Computed values

Compound	Symmetry	System	Method	Result
Ba2N2Ru	I4/mmm	Lu_{Ba}, substitution level 1/10	PBEsol	energy of substitution -0.72 eV
Co4NiS8V	R3m	-	LDA	density of electronic states g(E) within roughly 0.4 eV on either side of the Fermi level 0.532 states/eV per atom; largest single-site spin moment (m_max) 0.000 Bohr magnetons
Pt2Ti3Zn	Pmma	Zr_{Ti} (next to 4 Pt, 4 Ti and 4 Zn), substitution level 1/12	PBEsol	energy of substitution 0.31 eV
BiMg3Rh3	R-3m	-	r²SCAN+rVV10	density of electronic states g(E) within roughly 0.4 eV on either side of the Fermi level 0.416 states/eV per atom